DFT results

r²SCAN+rVV10 predicts that adsorbed NO on unpassivated Si(100) with a p(2×2) buckled-dimer reconstruction (not dissociated, surface concentration 0.85E14 cm-2) has a VL shift upon adsorption of 0.11 eV and an adsorbate magnetic moment, Hirshfeld spin analysis, magnitude of 0.01 μ_B.